Computed values

When rhombohedral Pt$_3$PbCaO$_8$ (R3m) is calculated with HSE06@PBE, the computed band gap is 1.7 eV.